An In atom (bonded to 6 O; 3.62 Å from the defect) at an O vacancy holding one H (charge +1; as H on metal; the missing O was bonded to 2 Ga and 1 Zn; nearest metals Ga at 1.8 Å, Zn at 2.0 Å, Ga at 2.8 Å, Zn at 3.2 Å and In at 3.3 Å) in amorphous InGaZnO4 was studied in DFT (r2SCAN) (remark: not checked against measurements; a learned potential made the glass; without the cell's charged background, about 0.2 eV higher per unit of positive charge; with the core hole its sign may differ), where its initial-state In 1s binding energy relative to the average for indium in the defect-free film equals 0.05 eV and its defect-induced initial-state shift in the In 1s binding energy of the same atom equals 0.03 eV.